DFT results

Calculations on Cu(acac)2 adsorbed on α-cristobalite SiO2(101) with 4.9 single silanols per nm² (coverage 0.61 per nm², intact) with HSE06-D3//r2SCAN+rVV10 (remark: the same calculation in r2SCAN+rVV10 missed its lab check) yield an adsorption energy (negative if bound) of -1.73 eV.